{"formula": "TlPaF6", "sg": "P63/mmc", "xc": "r2SCAN", "cell volume per atom [Å³ per atom]": 29.1}
{"formula": "CaCd2Sb2", "sg": "P-3m1", "xc": "r²SCAN+rVV10", "magnetic moment [μ_B/atom]": 0.00}
{"formula": "CsAgCdTe2", "sg": "I-4m2", "xc": "r²SCAN+rVV10", "cell volume per atom [Å³ per atom]": 33.1}
{"formula": "K2Lu5Au3O10", "sg": "R-3m", "xc": "r²SCAN+rVV10", "E_f [eV/atom]": -2.69}
{"formula": "Nb5Si3B", "sg": "P63/mcm", "xc": "PBE", "cell volume per atom [Å³ per atom]": 14.9}
{"formula": "Cs3AlBi2", "sg": "Ibam", "xc": "PBE", "E_f [eV/atom]": -0.35}
{"formula": "Mg4Co2GeO8", "sg": "I4/mmm", "xc": "r²SCAN+U", "maximum magnetic moment on an individual atom [μB]": 2.57, "J_s [T]": 0.00, "magnetic energy difference ΔE = E_other − E_FM (lowest-energy other order) [meV per magnetic atom]": -84}
{"formula": "TlLuSe2", "sg": "R-3m", "xc": "r2SCAN", "high-frequency dielectric constant ε_∞ (r2SCAN)": 7.56}
{"formula": "ZrTeSe", "sg": "P3m1", "xc": "r²SCAN+D4", "E_exfol [meV/Å²]": 14.5}
{"formula": "tantalum oxyphosphate (TaO(PO4))", "sg": "P4/n", "case": "temperature: 1200", "xc": "PET-MAD, by heating in classical dynamics", "T_s (first symmetry-changing transition of the MD-averaged structure, universal ML potential) [K]": 188}
{"formula": "3R beta-copper(I) thiocyanate", "lab value": "CuSCN (phase not stated): density 2.846 g/cm³", "xc": "r2SCAN", "ρ_calc [g cm⁻³]": 2.98, "energy above the convex hull of competing phases [meV per atom]": 286, "atomisation energy per atom [eV/atom]": 4.68}
{"formula": "NaCa2P", "sg": "R-3m", "xc": "HSE06", "ρ_calc [g cm⁻³]": 1.53, "energy above the convex hull of competing phases [meV per atom]": 86}
{"formula": "GdPaIr4", "sg": "F-43m", "xc": "r2SCAN", "remark": "the magnetic order is undecided", "magnetic moment [μ_B/atom]": 1.23}
{"formula": "ScGa5(BO3)6", "sg": "P-1", "xc": "r2SCAN", "cell volume per atom [Å³ per atom]": 8.8}
{"formula": "LiYbH3", "sg": "Pm-3m", "xc": "PBE", "ρ_calc [g cm⁻³]": 6.61, "energy above the convex hull of competing phases [meV per atom]": 50, "atomisation energy per atom [eV/atom]": 2.48, "electronic density of states at the Fermi level N(E_F) [per eV per atom]": 0.18}
{"formula": "Cs2LiInCl6", "sg": "R-3m", "xc": "r²SCAN+rVV10", "calculated minimum direct band gap [eV]": 4.00}